monoclinic Ag$_{4}$CdSi$_{2}$S$_{7}$ (space group Cc); r2SCAN with spin–orbit coupling; intrinsic Seebeck coefficient at 900 K with DOS scattering: -939 μV K⁻¹
hexagonal KZnAs (space group P6$_{3}$/mmc); r2SCAN+rVV10; √⟨u²⟩ per Cartesian component for K at 0 K: 0.063 Å; √⟨u²⟩ per Cartesian component for Zn at 0 K: 0.047 Å; √⟨u²⟩ per Cartesian component for As at 0 K: 0.047 Å